First-principles data

amorphous indium-zinc oxide (1:3 In:Zn), Zn atom (bonded to 3 O; to 4 O without the defect; 3.16 Å from the defect) at an O vacancy holding two H (charge 0; as two H on metals; the missing O was bonded to 4 Zn; nearest metals Zn at 1.7 Å, Zn at 2.0 Å, Zn at 2.5 Å, Zn at 3.1 Å and Zn at 3.4 Å) / r²SCAN (remark: not checked against measurements; a learned potential made the glass; includes a lasting rearrangement of the glass; with the core hole its sign may differ) / initial-state Zn 1s core-level shift (CLS) from the mean Zn binding energy in the defect-free film 1.02 eV / initial-state Zn 1s core-level binding energy shift relative to the same atom in the defect-free structure 0.53 eV
amorphous gallium-zinc oxide (1:5 Ga:Zn), Zn atom (bonded to 4 O; 3.44 Å from the defect) at an O vacancy (charge +2; the missing O was bonded to 4 Zn; nearest metals Zn at 2.3 Å, Zn at 2.4 Å, Zn at 2.6 Å, Zn at 3.3 Å and Zn at 3.4 Å) / r²SCAN (remark: not checked against measurements; a learned potential made the glass; without the cell's charged background, about 0.2 eV higher per unit of positive charge; with the core hole its sign may differ) / initial-state Zn 1s core-level shift (CLS) from the mean Zn binding energy in the defect-free film 0.39 eV / initial-state Zn 1s core-level binding energy shift relative to the same atom in the defect-free structure 0.10 eV
amorphous multicomponent oxide with In, Ga and Zn cations in a mole ratio of 2:1:3, Zn atom (bonded to 4 O; 3.57 Å from the defect) at an O vacancy (charge 0; the missing O was bonded to 2 In and 2 Zn; nearest metals Zn at 1.4 Å, In at 1.8 Å, Zn at 1.9 Å, In at 2.5 Å and In at 3.5 Å) / r²SCAN (remark: not checked against measurements; a learned potential made the glass; with the core hole its sign may differ) / initial-state Zn 1s core-level shift (CLS) from the mean Zn binding energy in the defect-free film -0.04 eV / initial-state Zn 1s core-level binding energy shift relative to the same atom in the defect-free structure 0.04 eV
amorphous In-Ga-Zn oxide (In:Ga:Zn = 3:1:2), Zn atom (bonded to 4 O; 3.74 Å from the defect) at an O vacancy holding two H (charge 0; as two H on metals; the missing O was bonded to 2 In, 1 Ga and 1 Zn; nearest metals In at 2.0 Å, In at 2.2 Å, Ga at 2.3 Å, Zn at 2.8 Å and Ga at 3.3 Å) / r²SCAN (remark: not checked against measurements; a learned potential made the glass; includes a lasting rearrangement of the glass; with the core hole its sign may differ) / initial-state Zn 1s core-level shift (CLS) from the mean Zn binding energy in the defect-free film -0.07 eV / initial-state Zn 1s core-level binding energy shift relative to the same atom in the defect-free structure 0.07 eV
amorphous In-Zn oxide (In:Zn = 5:1), Zn atom (bonded to 4 O; 3.36 Å from the defect) at an O vacancy (charge 0; the missing O was bonded to 3 In; nearest metals In at 1.8 Å, In at 1.9 Å, In at 2.2 Å, Zn at 3.4 Å and Zn at 3.5 Å) / r²SCAN (remark: not checked against measurements; a learned potential made the glass; it may ionize in a larger cell; includes a lasting rearrangement of the glass; with the core hole its sign may differ) / initial-state Zn 1s core-level shift (CLS) from the mean Zn binding energy in the defect-free film 0.13 eV / initial-state Zn 1s core-level binding energy shift relative to the same atom in the defect-free structure 0.09 eV
amorphous multicomponent oxide with In, Ga and Zn cations in a mole ratio of 2:3:1, Zn atom (bonded to 5 O; 3.92 Å from the defect) at an O vacancy (charge +2; the missing O was bonded to 2 In and 2 Zn; nearest metals In at 1.8 Å, Zn at 2.0 Å, Zn at 2.3 Å, In at 3.0 Å and Ga at 3.3 Å) / r²SCAN (remark: not checked against measurements; a learned potential made the glass; without the cell's charged background, about 0.2 eV higher per unit of positive charge; with the core hole its sign may differ) / initial-state Zn 1s core-level shift (CLS) from the mean Zn binding energy in the defect-free film 0.32 eV / initial-state Zn 1s core-level binding energy shift relative to the same atom in the defect-free structure -0.19 eV
amorphous multicomponent oxide with In, Ga and Zn cations in a mole ratio of 3:2:1, Zn atom (neighbours O at 1.93, 1.95, 2.00 and 2.02 Å; nearest metal Ga at 3.14 Å), defect-free, quenched sample 7 / r²SCAN (remark: not checked against measurements; a learned potential made the glass) / initial-state Zn 1s core-level shift (CLS) from the mean Zn binding energy in the defect-free film 0.29 eV
amorphous Ga-Zn oxide (Ga:Zn = 2:1), Zn atom (bonded to 4 O; 3.87 Å from the defect) at interstitial H (charge +1; as a hydroxyl; nearest metals Ga at 2.4 Å, Zn at 2.5 Å, Ga at 2.5 Å, Ga at 2.6 Å and Zn at 3.3 Å) / r²SCAN (remark: not checked against measurements; a learned potential made the glass; without the cell's charged background, about 0.2 eV higher per unit of positive charge; with the core hole its sign may differ) / initial-state Zn 1s core-level shift (CLS) from the mean Zn binding energy in the defect-free film -0.12 eV / initial-state Zn 1s core-level binding energy shift relative to the same atom in the defect-free structure 0.05 eV
amorphous gallium-zinc oxide (1:1 Ga:Zn), Zn atom (bonded to 4 O and 1 H; to 5 O without the defect; 1.78 Å from the defect) at an O vacancy holding one H (charge +1; as H on metal; the missing O was bonded to 1 Ga and 3 Zn; nearest metals Zn at 1.7 Å, Zn at 2.0 Å, Ga at 2.1 Å, Zn at 2.9 Å and Ga at 3.4 Å) / r²SCAN (remark: not checked against measurements; a learned potential made the glass; without the cell's charged background, about 0.2 eV higher per unit of positive charge; with the core hole its sign may differ) / initial-state Zn 1s core-level shift (CLS) from the mean Zn binding energy in the defect-free film 0.38 eV / initial-state Zn 1s core-level binding energy shift relative to the same atom in the defect-free structure 0.67 eV
melt-quenched amorphous InGaZnO<sub>4</sub> (quench rate 3 K/ps), Zn atom (bonded to 4 O and 1 H; to 4 O without the defect; 1.91 Å from the defect) at an O vacancy holding one H (charge -1; as H on metal; the missing O was bonded to 1 In, 1 Ga and 2 Zn; nearest metals Zn at 1.3 Å, Ga at 1.9 Å, Zn at 1.9 Å, In at 2.6 Å and Ga at 3.2 Å) / r²SCAN (remark: not checked against measurements; a learned potential made the glass; it may ionize in a larger cell; metals trap two of the electrons, and in HSE06 such forms are almost never as stable as charge +1; without the cell's charged background, about 0.2 eV higher per unit of positive charge; with the core hole its sign may differ) / initial-state Zn 1s core-level shift (CLS) from the mean Zn binding energy in the defect-free film 0.15 eV / initial-state Zn 1s core-level binding energy shift relative to the same atom in the defect-free structure 0.17 eV
amorphous multicomponent oxide with In, Ga and Zn cations in a mole ratio of 1:1:4, Zn atom (bonded to 4 O; 3.72 Å from the defect) at an O vacancy holding one H (charge -1; as H on metal; the missing O was bonded to 2 Ga and 2 Zn; nearest metals Zn at 1.3 Å, Ga at 1.9 Å, Ga at 2.4 Å, Zn at 2.5 Å and Zn at 2.9 Å) / r²SCAN (remark: not checked against measurements; a learned potential made the glass; metals trap two of the electrons, and in HSE06 such forms are almost never as stable as charge +1; without the cell's charged background, about 0.2 eV higher per unit of positive charge; with the core hole its sign may differ) / initial-state Zn 1s core-level shift (CLS) from the mean Zn binding energy in the defect-free film 0.28 eV / initial-state Zn 1s core-level binding energy shift relative to the same atom in the defect-free structure 0.22 eV
amorphous Ga-Zn oxide (Ga:Zn = 5:1), Zn atom (neighbours O at 1.97, 1.98, 2.12 and 2.17 Å; H at 1.72 Å; nearest metal Ga at 2.69 Å; 1.72 Å from the defect) at an O vacancy holding one H (charge -1; as H on metal; the missing O was bonded to 2 Ga and 1 Zn; nearest metals Ga at 1.6 Å, Ga at 1.6 Å, Zn at 2.3 Å, Ga at 2.9 Å and Ga at 3.1 Å) / r²SCAN (remark: not checked against measurements; a learned potential made the glass; metals trap two of the electrons; without the cell's charged background, about 0.2 eV higher per unit of positive charge; with the core hole its sign may differ) / initial-state Zn 1s core-level shift (CLS) from the mean Zn binding energy in the defect-free film 0.49 eV / initial-state Zn 1s core-level binding energy shift relative to the same atom in the defect-free structure 0.71 eV
amorphous In-Ga-Zn oxide (In:Ga:Zn = 4:2:3), Zn atom (bonded to 3 O; to 5 O without the defect; 1.95 Å from the defect) at an O vacancy holding one H (charge -1; as H on metal; the missing O was bonded to 1 In, 1 Ga and 2 Zn; nearest metals Ga at 1.7 Å, Zn at 1.9 Å, Zn at 1.9 Å, In at 2.6 Å and Ga at 3.2 Å) / r²SCAN (remark: not checked against measurements; a learned potential made the glass; metals trap two of the electrons, and in HSE06 such forms are almost never as stable as charge +1; without the cell's charged background, about 0.2 eV higher per unit of positive charge; with the core hole its sign may differ) / initial-state Zn 1s core-level shift (CLS) from the mean Zn binding energy in the defect-free film 0.79 eV / initial-state Zn 1s core-level binding energy shift relative to the same atom in the defect-free structure 0.51 eV
amorphous indium-zinc oxide (1:2 In:Zn), Zn atom (bonded to 5 O; 3.70 Å from the defect) at an O vacancy holding one H (charge +1; as H on metal; the missing O was bonded to 5 Zn; nearest metals Zn at 1.9 Å, Zn at 2.0 Å, Zn at 2.1 Å, Zn at 2.4 Å and Zn at 2.5 Å) / r²SCAN (remark: not checked against measurements; a learned potential made the glass; without the cell's charged background, about 0.2 eV higher per unit of positive charge; with the core hole its sign may differ) / initial-state Zn 1s core-level shift (CLS) from the mean Zn binding energy in the defect-free film -0.11 eV / initial-state Zn 1s core-level binding energy shift relative to the same atom in the defect-free structure -0.09 eV
amorphous In-Zn oxide (In:Zn = 2:1), Zn atom (bonded to 4 O; 3.39 Å from the defect) at an O vacancy holding two H (charge +2; as one H on metal and a hydroxyl; the missing O was bonded to 4 In; nearest metals In at 1.9 Å, In at 2.0 Å, In at 2.4 Å, In at 2.6 Å and In at 3.3 Å) / r²SCAN (remark: not checked against measurements; a learned potential made the glass; includes a lasting rearrangement of the glass; without the cell's charged background, about 0.2 eV higher per unit of positive charge; with the core hole its sign may differ) / initial-state Zn 1s core-level shift (CLS) from the mean Zn binding energy in the defect-free film 0.02 eV / initial-state Zn 1s core-level binding energy shift relative to the same atom in the defect-free structure 0.06 eV
amorphous gallium-zinc oxide (1:2 Ga:Zn), Zn atom (bonded to 4 O; 2.53 Å from the defect) at interstitial H (charge +1; as a hydroxyl; nearest metals Zn at 2.3 Å, Zn at 2.4 Å, Ga at 2.5 Å, Zn at 2.5 Å and Zn at 2.5 Å) / r²SCAN (remark: not checked against measurements; a learned potential made the glass; without the cell's charged background, about 0.2 eV higher per unit of positive charge; with the core hole its sign may differ) / initial-state Zn 1s core-level shift (CLS) from the mean Zn binding energy in the defect-free film 0.70 eV / initial-state Zn 1s core-level binding energy shift relative to the same atom in the defect-free structure 0.36 eV
amorphous multicomponent oxide with In, Ga and Zn cations in a mole ratio of 1:2:1, Zn atom (bonded to 4 O; 3.23 Å from the defect) at interstitial H (charge +1; as a hydroxyl; nearest metals In at 2.6 Å, Zn at 2.7 Å, In at 2.8 Å, Zn at 2.9 Å and In at 3.0 Å) / r²SCAN (remark: not checked against measurements; a learned potential made the glass; without the cell's charged background, about 0.2 eV higher per unit of positive charge; with the core hole its sign may differ) / initial-state Zn 1s core-level shift (CLS) from the mean Zn binding energy in the defect-free film 0.12 eV / initial-state Zn 1s core-level binding energy shift relative to the same atom in the defect-free structure -0.09 eV
amorphous multicomponent oxide with In, Ga and Zn cations in a mole ratio of 1:3:6, Zn atom (with a share of the trapped electrons; neighbours O at 2.00, 2.06 and 2.12 Å; nearest metal Ga at 2.55 Å; 2.35 Å from the defect) at interstitial H (charge -1; as a hydroxyl; nearest metals Ga at 2.3 Å, Zn at 2.3 Å, Zn at 2.6 Å, Zn at 2.7 Å and Zn at 2.8 Å) / r²SCAN (remark: not checked against measurements; a learned potential made the glass; metals trap two of the electrons, and in HSE06 such forms are almost never as stable as charge +1; without the cell's charged background, about 0.2 eV higher per unit of positive charge; with the core hole its sign may differ) / initial-state Zn 1s core-level shift (CLS) from the mean Zn binding energy in the defect-free film 0.60 eV / initial-state Zn 1s core-level binding energy shift relative to the same atom in the defect-free structure 0.54 eV
amorphous multicomponent oxide with In, Ga and Zn cations in a mole ratio of 5:1:6, Zn atom (with a share of the trapped electrons; neighbours O at 1.93, 2.02 and 2.14 Å; nearest metal Zn at 2.36 Å; 4.3 Å from the defect) at interstitial H (charge -1; as a hydroxyl; nearest metals Zn at 2.3 Å, In at 2.5 Å, Ga at 2.8 Å, In at 3.0 Å and Zn at 3.2 Å) / r²SCAN (remark: not checked against measurements; a learned potential made the glass; it may ionize in a larger cell; metals trap two of the electrons, and in HSE06 such forms are almost never as stable as charge +1; includes a lasting rearrangement of the glass; without the cell's charged background, about 0.2 eV higher per unit of positive charge; with the core hole its sign may differ) / initial-state Zn 1s core-level shift (CLS) from the mean Zn binding energy in the defect-free film 0.48 eV / initial-state Zn 1s core-level binding energy shift relative to the same atom in the defect-free structure 0.48 eV
amorphous In-Zn oxide (In:Zn = 1:5), Zn atom (bonded to 4 O; 3.79 Å from the defect) at interstitial H (charge +1; as a hydroxyl; nearest metals Zn at 2.3 Å, Zn at 2.4 Å, Zn at 2.8 Å, Zn at 2.8 Å and Zn at 2.8 Å) / r²SCAN (remark: not checked against measurements; a learned potential made the glass; without the cell's charged background, about 0.2 eV higher per unit of positive charge; with the core hole its sign may differ) / initial-state Zn 1s core-level shift (CLS) from the mean Zn binding energy in the defect-free film -0.07 eV / initial-state Zn 1s core-level binding energy shift relative to the same atom in the defect-free structure 0.05 eV
amorphous multicomponent oxide with In, Ga and Zn cations in a mole ratio of 2:1:2, Zn atom (bonded to 4 O; 3.88 Å from the defect) at interstitial H (charge -1; as a hydroxyl; nearest metals In at 2.6 Å, Zn at 2.6 Å, Zn at 2.6 Å, In at 2.7 Å and In at 2.8 Å) / r²SCAN (remark: not checked against measurements; a learned potential made the glass; it may ionize in a larger cell; metals trap two of the electrons, and in HSE06 such forms are almost never as stable as charge +1; without the cell's charged background, about 0.2 eV higher per unit of positive charge; with the core hole its sign may differ) / initial-state Zn 1s core-level shift (CLS) from the mean Zn binding energy in the defect-free film -0.05 eV / initial-state Zn 1s core-level binding energy shift relative to the same atom in the defect-free structure -0.09 eV
amorphous multicomponent oxide with In, Ga and Zn cations in a mole ratio of 1:1:2, Zn atom (bonded to 4 O; 3.07 Å from the defect) at an O vacancy (charge 0; the missing O was bonded to 2 Ga and 1 Zn; nearest metals Zn at 1.5 Å, Ga at 1.8 Å, Ga at 2.1 Å, Zn at 3.1 Å and Zn at 3.3 Å) / r²SCAN (remark: not checked against measurements; a learned potential made the glass; includes a lasting rearrangement of the glass; with the core hole its sign may differ) / initial-state Zn 1s core-level shift (CLS) from the mean Zn binding energy in the defect-free film -0.12 eV / initial-state Zn 1s core-level binding energy shift relative to the same atom in the defect-free structure 0.00 eV
amorphous multicomponent oxide with In, Ga and Zn cations in a mole ratio of 3:1:1, Zn atom (bonded to 4 O; 1.96 Å from the defect) at an O vacancy with one H 3.9 Å away (charge +1; as H on metal; the missing O was bonded to 1 In and 3 Zn; the metals nearest to the vacant site are Zn at 2.0 Å, Zn at 2.1 Å, Zn at 2.4 Å, In at 2.5 Å and In at 3.0 Å) / r²SCAN (remark: not checked against measurements; a learned potential made the glass; without the cell's charged background, about 0.2 eV higher per unit of positive charge; with the core hole its sign may differ) / initial-state Zn 1s core-level shift (CLS) from the mean Zn binding energy in the defect-free film 0.23 eV / initial-state Zn 1s core-level binding energy shift relative to the same atom in the defect-free structure 0.41 eV
amorphous multicomponent oxide with In, Ga and Zn cations in a mole ratio of 1:4:1, Zn atom (bonded to 5 O; 3.93 Å from the defect) at interstitial H (charge -1; as H on metal; nearest metals In at 1.9 Å, In at 2.1 Å, Ga at 2.8 Å, In at 3.0 Å and Ga at 3.0 Å) / r²SCAN (remark: not checked against measurements; a learned potential made the glass; usually not the lowest form at this charge; without the cell's charged background, about 0.2 eV higher per unit of positive charge; with the core hole its sign may differ) / initial-state Zn 1s core-level shift (CLS) from the mean Zn binding energy in the defect-free film -0.28 eV / initial-state Zn 1s core-level binding energy shift relative to the same atom in the defect-free structure -0.23 eV